First-principles data

indium zinc oxide (amorphous, 1 In per 2 Zn), O atom (bonded to 1 In and 3 Zn; 3.12 Å from the defect) at an O vacancy holding two H (charge 0; as two H on metals; the missing O was bonded to 2 In and 1 Zn; nearest metals Zn at 1.8 Å, In at 1.9 Å, In at 2.4 Å, In at 3.1 Å and Zn at 3.6 Å); r²SCAN (remark: such values missed their lab check; a learned potential made the glass); ¹⁷O QCC (C_Q) -2.15 MHz; electric field gradient asymmetry parameter 0.64
indium zinc oxide (amorphous, 2 In per 1 Zn), O atom (bonded to 2 In and 2 Zn; 3.50 Å from the defect) at an O vacancy holding two H (charge +2; as one H on metal and a hydroxyl; the missing O was bonded to 1 In and 2 Zn; nearest metals Zn at 1.7 Å, In at 2.1 Å, Zn at 2.5 Å, In at 3.4 Å and In at 3.5 Å); HSE06 on r2SCAN geometries (remark: such values missed their lab check; a learned potential made the glass); ¹⁷O QCC (C_Q) -3.29 MHz
amorphous In-Ga-Zn oxide (In:Ga:Zn = 1:3:6), O atom (bonded to 1 In and 2 Zn; 3.82 Å from the defect) at an O vacancy (charge 0; the missing O was bonded to 4 Zn; nearest metals Zn at 1.6 Å, Zn at 1.8 Å, Zn at 1.8 Å, Zn at 2.9 Å and Zn at 3.1 Å); HSE06 on r2SCAN geometries (remark: such values missed their lab check; a learned potential made the glass); ¹⁷O QCC (C_Q) 5.39 MHz
a-In–Ga–Zn–O with cation ratio In:Ga:Zn = 2:3:1, O atom (bonded to 2 In and 1 Ga; 3.17 Å from the defect) at an O vacancy (charge +2; the missing O was bonded to 1 In and 2 Ga; nearest metals Ga at 2.2 Å, In at 2.2 Å, Ga at 2.8 Å, Zn at 3.0 Å and In at 3.1 Å); LAK on r2SCAN geometries (remark: such values missed their lab check; a learned potential made the glass); ¹⁷O QCC (C_Q) 4.77 MHz
indium gallium oxide (amorphous, 2 In per 1 Ga), O atom (bonded to 3 In; 2.74 Å from the defect) at an O vacancy holding two H (charge +2; as one H on metal and a hydroxyl; the missing O was bonded to 2 In and 1 Ga; nearest metals Ga at 1.9 Å, In at 2.2 Å, In at 2.2 Å, In at 3.4 Å and In at 3.7 Å); r²SCAN (remark: such values missed their lab check; a learned potential made the glass); ¹⁷O QCC (C_Q) 2.62 MHz; electric field gradient asymmetry parameter 0.49
amorphous In-Ga-Zn oxide (In:Ga:Zn = 2:1:1), O atom (bonded to 3 In and 1 Zn; 3.54 Å from the defect) at an O vacancy (charge 0; the missing O was bonded to 2 In, 1 Ga and 1 Zn; nearest metals Ga at 2.2 Å, Zn at 2.2 Å, In at 2.3 Å, In at 2.6 Å and In at 3.0 Å); LAK on r2SCAN geometries (remark: such values missed their lab check; a learned potential made the glass; includes a lasting rearrangement of the glass); ¹⁷O QCC (C_Q) 1.89 MHz
gallium zinc oxide (amorphous, 1 Ga per 5 Zn), O atom (bonded to 1 Ga and 3 Zn; 2.97 Å from the defect) at an O vacancy (charge 0; the missing O was bonded to 1 Ga and 2 Zn; nearest metals Ga at 1.5 Å, Zn at 1.5 Å, Zn at 1.8 Å, Ga at 3.1 Å and Zn at 3.2 Å); LAK on r2SCAN geometries (remark: such values missed their lab check; a learned potential made the glass); ¹⁷O QCC (C_Q) 2.80 MHz
indium zinc oxide (amorphous, 5 In per 1 Zn), O atom (bonded to 3 In and 1 Zn; 3.03 Å from the defect) at an O vacancy holding two H (charge 0; as two H on metals; the missing O was bonded to 3 In; nearest metals In at 1.8 Å, In at 2.3 Å, In at 2.4 Å, In at 3.1 Å and In at 3.3 Å); LAK on r2SCAN geometries (remark: such values missed their lab check; a learned potential made the glass); ¹⁷O QCC (C_Q) 1.83 MHz
indium zinc oxide (amorphous, 1 In per 5 Zn), O atom (bonded to 2 In and 2 Zn; 3.03 Å from the defect) at an O vacancy (charge +2; the missing O was bonded to 4 Zn; nearest metals Zn at 2.2 Å, Zn at 2.2 Å, Zn at 2.3 Å, Zn at 2.6 Å and In at 2.9 Å); LAK on r2SCAN geometries (remark: such values missed their lab check; a learned potential made the glass); ¹⁷O QCC (C_Q) -1.30 MHz
gallium zinc oxide (amorphous, 1 Ga per 1 Zn), O atom (bonded to 1 Ga and 3 Zn at 1.84 to 2.11 Å) (the higher in coupling of 2 such), defect-free, quenched sample 7; HSE06 on r2SCAN geometries (remark: such values missed their lab check; a learned potential made the glass); ¹⁷O QCC (C_Q) 2.74 MHz
amorphous Ga2O3, O atom (bonded to 3 Ga; 2.46 Å from the defect) at interstitial H (charge -1; as H on metal; nearest metals Ga at 1.6 Å, Ga at 1.9 Å, Ga at 2.9 Å, Ga at 3.0 Å and Ga at 3.4 Å); HSE06 on r2SCAN geometries (remark: such values missed their lab check; a learned potential made the glass; usually not the lowest form at this charge; includes a lasting rearrangement of the glass); ¹⁷O QCC (C_Q) 5.90 MHz
gallium zinc oxide (amorphous, 5 Ga per 1 Zn), O atom (bonded to 1 Ga and 2 Zn at 1.89 to 1.95 Å), defect-free, quenched sample 3; HSE06 on r2SCAN geometries (remark: such values missed their lab check; a learned potential made the glass); ¹⁷O QCC (C_Q) 3.45 MHz
a-In–Ga–Zn–O with cation ratio In:Ga:Zn = 1:2:1, O atom (bonded to 1 Ga and 2 Zn; 1.75 Å from the defect) at an O vacancy holding two H (charge +2; as one H on metal and a hydroxyl; the missing O was bonded to 2 Ga and 1 Zn; nearest metals Ga at 1.7 Å, Zn at 2.1 Å, Ga at 2.9 Å, Ga at 3.1 Å and Zn at 3.3 Å); HSE06 on r2SCAN geometries (remark: such values missed their lab check; a learned potential made the glass; includes a lasting rearrangement of the glass; the sign means little, as η is near 1); ¹⁷O QCC (C_Q) -3.72 MHz
indium gallium oxide (amorphous, 1 In per 5 Ga), O atom (bonded to 2 In and 1 Ga; 2.92 Å from the defect) at an O vacancy (charge 0; the missing O was bonded to 2 In and 2 Ga; nearest metals Ga at 1.0 Å, Ga at 2.2 Å, In at 2.2 Å, In at 2.8 Å and Ga at 3.2 Å); HSE06 on r2SCAN geometries (remark: such values missed their lab check; a learned potential made the glass); ¹⁷O QCC (C_Q) 4.22 MHz
amorphous InGaZnO4 of low density (5.53 g/cm³), O atom (bonded to 3 In; to 3 In and 1 Zn without the defect; 2.47 Å from the defect) at an O vacancy with one H 2.5 Å away (charge -1; as H on metal; the missing O was bonded to 4 In; the metals nearest to the vacant site are In at 1.9 Å, In at 2.0 Å, In at 2.5 Å, In at 2.7 Å and Ga at 3.6 Å); r²SCAN (remark: such values missed their lab check; a learned potential made the glass; metals trap two of the electrons, and in HSE06 such forms are almost never as stable as charge +1; includes a lasting rearrangement of the glass); ¹⁷O QCC (C_Q) -4.39 MHz; electric field gradient asymmetry parameter 0.39
amorphous In-Ga-Zn oxide (In:Ga:Zn = 1:4:1), O atom (bonded to 1 In and 2 Ga; 2.45 Å from the defect) at an O vacancy (charge +2; the missing O was bonded to 2 In and 1 Ga; nearest metals In at 2.3 Å, Ga at 2.7 Å, In at 2.8 Å, Ga at 3.1 Å and Ga at 3.3 Å); r²SCAN (remark: such values missed their lab check; a learned potential made the glass); ¹⁷O QCC (C_Q) 6.12 MHz; electric field gradient asymmetry parameter 0.27